DFT results

interstitial hydrogen near the interface between amorphous Al2O3 and monolayer MoS2, 1.0 Å deep in the amorphous Al2O3 measured from interface #1, number of bonds: 1 to O for charge +1 e, 1 to S for charge -1 e / HSE06+D3(BJ) (remark: one site in one model; shallow levels aren't counted) / equilibrium defect charge for any Fermi-level position within the band gap of monolayer MoS2 1 e